Computed values

compound  system  theory  remark  result
amorphous SiO2 with one OH group per six Si atoms (Si36O75H6 model)  one HF molecule, one amorphous cell, at its Si9O9 ring bottleneck, nearest atom 2.17 Å from the center in the gas-free matrix, minimum penetrant–matrix distance H–O 1.73 Å  transition-state theory on r2SCAN+rVV10  not checked against measurements; the glass is a bond-switching model; uncertain by an order of magnitude or more; a real film may be far more permeable  common logarithm of that cell's permeation coefficient in mol/(m s Pa) for a dilute gas at 200 °C -13.6; common logarithm of that cell's permeation coefficient in mol/(m s Pa) for a dilute gas at 400 °C -13.9
SiO2 (amorphous)  one NH3 molecule, one amorphous cell, at its Si9O9 ring bottleneck, nearest atom 2.17 Å from the center in the gas-free matrix, minimum penetrant–matrix distance H–O 2.05 Å  transition-state theory on r2SCAN+rVV10  not checked against measurements; a learned potential made the glass; may hold only below about 10^3 Pa; uncertain by an order of magnitude or more; a real film may be far more permeable  common logarithm of that cell's permeation coefficient in mol/(m s Pa) for a dilute gas at 25 °C -21.0
hydrogenated amorphous silicon carbonitride (SiCN:H) with 39% H (modelled as Si36N22C28H54)  one NH3 molecule  transition-state theory on PBE0-D3(BJ) on r2SCAN+rVV10 geometries  not checked against measurements; the glass is a bond-switching model; uncertain by an order of magnitude or more; a real film may be far more permeable; in some cells a lower path may be missing  common logarithm of the infinite-dilution permeability in mol m⁻¹ s⁻¹ Pa⁻¹ at T = 200 °C (median of 5 supercells) -17.9; common logarithm of the infinite-dilution permeability in mol m⁻¹ s⁻¹ Pa⁻¹ at T = 400 °C (median of 5 supercells) -17.1
ZrSiO4 (amorphous)  one He atom, at one cell's limiting aperture, a ring window of 5 Zr, 4 Si and 9 O atoms, centered 2.05 Å from the closest atom of the undeformed glass, nearest contact He–O 2.22 Å  transition-state theory on r2SCAN+rVV10  this method missed its lab check on average over such films; a learned potential made the glass; uncertain by an order of magnitude or more; a real film may be far more permeable  common logarithm of that cell's permeation coefficient in mol/(m s Pa) for a dilute gas at 25 °C -21.8; common logarithm of that cell's permeation coefficient in mol/(m s Pa) for a dilute gas at 200 °C -18.6; common logarithm of that cell's permeation coefficient in mol/(m s Pa) for a dilute gas at 400 °C -17.0; common logarithm of that cell's permeation coefficient in mol/(m s Pa) for a dilute gas at 900 °C -15.4
amorphous HfAl2O5  one H2O molecule  transition-state theory on r2SCAN on r2SCAN+rVV10 geometries  not checked against measurements; a learned potential made the glass; for the intact gas, which may also react with the glass; may be too low, as a cell with no path isn't counted; uncertain by an order of magnitude or more; a real film may be far more permeable; in some cells the gas reacts beyond the saddle  common logarithm of the infinite-dilution permeability in mol m⁻¹ s⁻¹ Pa⁻¹ at T = 200 °C (median of 2 supercells) -37.3; common logarithm of the infinite-dilution permeability in mol m⁻¹ s⁻¹ Pa⁻¹ at T = 400 °C (median of 2 supercells) -31.1
a-SiC:H (42 at.% H, Si40C44H60)  one H2O molecule  transition-state theory on r2SCAN+rVV10  not checked against measurements; the glass is a bond-switching model; uncertain by an order of magnitude or more; a real film may be far more permeable; in some cells a lower path may be missing, or what the saddle joins is unconfirmed, or the barrier is only a lower bound for its path  common logarithm of the infinite-dilution permeability in mol m⁻¹ s⁻¹ Pa⁻¹ at T = 200 °C (median of 5 supercells) -26.7; common logarithm of the infinite-dilution permeability in mol m⁻¹ s⁻¹ Pa⁻¹ at T = 400 °C (median of 5 supercells) -23.4
porous carbon-doped oxide (SiCOH) with a methyl-to-silicon ratio of 2:3 (Si27C18O45H54 supercell)  one Kr atom  transition-state theory on r2SCAN+rVV10  not checked against measurements; the glass is a bond-switching model; uncertain by an order of magnitude or more; a real film may be far more permeable; in some cells what the saddle joins is unconfirmed, or a lower path may be missing, or the top is approximate, as no saddle converged  common logarithm of the infinite-dilution permeability in mol m⁻¹ s⁻¹ Pa⁻¹ at T = 25 °C (median of 5 supercells) -11.8; common logarithm of the infinite-dilution permeability in mol m⁻¹ s⁻¹ Pa⁻¹ at T = 200 °C (median of 5 supercells) -12.5; common logarithm of the infinite-dilution permeability in mol m⁻¹ s⁻¹ Pa⁻¹ at T = 400 °C (median of 5 supercells) -12.7
organosilicate glass (SiCOH) with one methyl group to three Si (modelled as Si30C10O55H30)  one CH4 molecule  transition-state theory on PBE0-D3(BJ) on r2SCAN+rVV10 geometries  not checked against measurements; the glass is a bond-switching model; uncertain by an order of magnitude or more; a real film may be far more permeable; in some cells a lower path may be missing  common logarithm of the infinite-dilution permeability in mol m⁻¹ s⁻¹ Pa⁻¹ at T = 25 °C (median of 5 supercells) -25.6; common logarithm of the infinite-dilution permeability in mol m⁻¹ s⁻¹ Pa⁻¹ at T = 200 °C (median of 5 supercells) -21.5; common logarithm of the infinite-dilution permeability in mol m⁻¹ s⁻¹ Pa⁻¹ at T = 400 °C (median of 5 supercells) -19.3
a-SiN:H ([H] = 20 at.%, cell composition Si44N62H26)  one H2O molecule  transition-state theory on r2SCAN on r2SCAN+rVV10 geometries  not checked against measurements; the glass is a bond-switching model; may hold only below about 10^1 Pa; for the intact gas, which may also react with the glass; may be too low, as a cell with no path isn't counted; uncertain by an order of magnitude or more; a real film may be far more permeable; in some cells the gas reacts beyond the saddle  common logarithm of the infinite-dilution permeability in mol m⁻¹ s⁻¹ Pa⁻¹ at T = 25 °C (median of 4 supercells) -42.3
phosphosilicate glass (PSG) with P:Si = 1:8 (Si32P4O74 model)  one CO2 molecule  transition-state theory on r2SCAN on r2SCAN+rVV10 geometries  not checked against measurements; the glass is a bond-switching model; may hold only below about 10^4 Pa; uncertain by an order of magnitude or more; a real film may be far more permeable; in some cells what the saddle joins is unconfirmed, or the barrier is only a lower bound for its path  common logarithm of the infinite-dilution permeability in mol m⁻¹ s⁻¹ Pa⁻¹ at T = 25 °C (median of 5 supercells) -34.0
a-C:H with 36 at.% H (modeled as C96H54)  one HCl molecule, at the bottleneck of one cell, ring of 27 C atoms, centered 1.48 Å from the nearest atom of the unperturbed glass, shortest H–C distance 1.45 Å  transition-state theory on r2SCAN+rVV10  not checked against measurements; the glass is a bond-switching model; may hold only below about 10^4 Pa; for the intact gas, which may also react with the glass; uncertain by an order of magnitude or more; a real film may be far more permeable  common logarithm of that cell's permeation coefficient in mol/(m s Pa) for a dilute gas at 25 °C -75.6
a-SiOCN containing 11 at.% H (Si40O40N18C10H14 cell)  one HCl molecule, at one cell's limiting aperture, a ring window of 7 Si, 2 N and 5 O atoms, centered 1.75 Å from the closest atom of the undeformed glass, nearest contact H–O 1.84 Å  transition-state theory on r2SCAN+rVV10  not checked against measurements; the glass is a bond-switching model; for the intact gas, which may also react with the glass; uncertain by an order of magnitude or more; a real film may be far more permeable  common logarithm of that cell's permeation coefficient in mol/(m s Pa) for a dilute gas at 200 °C -44.5; common logarithm of that cell's permeation coefficient in mol/(m s Pa) for a dilute gas at 400 °C -35.9
borophosphosilicate glass (BPSG) with 3 B and 2 P atoms per 14 Si atoms (Si28B6P4O75 cell)  one CH4 molecule, bottleneck ring of one model cell (4 Si, 1 B, 2 P, 7 O), center-to-nearest-atom distance 1.94 Å in the undisturbed glass, minimum contact distance 2.14 Å (H···O)  transition-state theory on r2SCAN+rVV10  not checked against measurements; the glass is a bond-switching model; uncertain by an order of magnitude or more; a real film may be far more permeable  common logarithm of that cell's permeation coefficient in mol/(m s Pa) for a dilute gas at 25 °C -52.7; common logarithm of that cell's permeation coefficient in mol/(m s Pa) for a dilute gas at 200 °C -39.0; common logarithm of that cell's permeation coefficient in mol/(m s Pa) for a dilute gas at 400 °C -32.0; common logarithm of that cell's permeation coefficient in mol/(m s Pa) for a dilute gas at 900 °C -24.9
Al2O3 (amorphous)  one H2 molecule  transition-state theory on r2SCAN+rVV10  not checked against measurements; a learned potential made the glass; uncertain by an order of magnitude or more; a real film may be far more permeable  common logarithm of the infinite-dilution permeability in mol m⁻¹ s⁻¹ Pa⁻¹ at T = 25 °C (median of 5 supercells) -50.8; common logarithm of the infinite-dilution permeability in mol m⁻¹ s⁻¹ Pa⁻¹ at T = 200 °C (median of 5 supercells) -37.1; common logarithm of the infinite-dilution permeability in mol m⁻¹ s⁻¹ Pa⁻¹ at T = 400 °C (median of 5 supercells) -30.2
organosilicate glass (SiCOH) with 25% of the bridging O atoms replaced by CH2 (Si32C16O48H32 supercell)  one Ne atom  transition-state theory on PBE0-D3(BJ) on r2SCAN+rVV10 geometries  not checked against measurements; the glass is a bond-switching model; uncertain by an order of magnitude or more; a real film may be far more permeable  common logarithm of the infinite-dilution permeability in mol m⁻¹ s⁻¹ Pa⁻¹ at T = 25 °C (median of 5 supercells) -18.3; common logarithm of the infinite-dilution permeability in mol m⁻¹ s⁻¹ Pa⁻¹ at T = 200 °C (median of 5 supercells) -16.4; common logarithm of the infinite-dilution permeability in mol m⁻¹ s⁻¹ Pa⁻¹ at T = 400 °C (median of 5 supercells) -15.5
low-k organosilicate glass (SiCOH) with a 1:1 CH3:Si ratio (Si22C22O33H66 supercell)  one Xe atom, one amorphous cell, at the diffusion path's bottleneck, nearest atom 1.77 Å from its center in the gas-free matrix, minimum penetrant–matrix distance Xe–H 2.82 Å  transition-state theory on r2SCAN+rVV10  not checked against measurements; the glass is a bond-switching model; uncertain by an order of magnitude or more; a real film may be far more permeable  common logarithm of that cell's permeation coefficient in mol/(m s Pa) for a dilute gas at 25 °C -18.2; common logarithm of that cell's permeation coefficient in mol/(m s Pa) for a dilute gas at 200 °C -16.6; common logarithm of that cell's permeation coefficient in mol/(m s Pa) for a dilute gas at 400 °C -15.8
Si4O5N2 (amorphous)  one Kr atom  transition-state theory on r2SCAN+rVV10  not checked against measurements; a learned potential made the glass; uncertain by an order of magnitude or more; a real film may be far more permeable  common logarithm of the infinite-dilution permeability in mol m⁻¹ s⁻¹ Pa⁻¹ at T = 25 °C (median of 5 supercells) -65.8; common logarithm of the infinite-dilution permeability in mol m⁻¹ s⁻¹ Pa⁻¹ at T = 200 °C (median of 5 supercells) -46.7; common logarithm of the infinite-dilution permeability in mol m⁻¹ s⁻¹ Pa⁻¹ at T = 400 °C (median of 5 supercells) -37.0; common logarithm of the infinite-dilution permeability in mol m⁻¹ s⁻¹ Pa⁻¹ at T = 900 °C (median of 5 supercells) -27.2
amorphous Si-O-C network in which 9% of the atoms are C and none are H (model stoichiometry Si42C10O64)  one HF molecule, one amorphous cell, at its Si7O7 ring bottleneck, nearest atom 2.3 Å from the center in the gas-free matrix, minimum penetrant–matrix distance H–O 1.57 Å  transition-state theory on r2SCAN+rVV10  not checked against measurements; the glass is a bond-switching model; may hold only below about 10^3 Pa; for the intact gas, which may also react with the glass; uncertain by an order of magnitude or more; a real film may be far more permeable  common logarithm of that cell's permeation coefficient in mol/(m s Pa) for a dilute gas at 25 °C -15.0
amorphous HfO2  one He atom, at one cell's bottleneck, in a ring of 3 Hf and 3 O atoms, centred 1.62 Å from the nearest atom of the undisturbed glass, closest contact He to O 1.94 Å  transition-state theory on r2SCAN+rVV10  not checked against measurements; a learned potential made the glass; uncertain by an order of magnitude or more; a real film may be far more permeable  common logarithm of that cell's permeation coefficient in mol/(m s Pa) for a dilute gas at 25 °C -51.3; common logarithm of that cell's permeation coefficient in mol/(m s Pa) for a dilute gas at 200 °C -37.3; common logarithm of that cell's permeation coefficient in mol/(m s Pa) for a dilute gas at 400 °C -30.2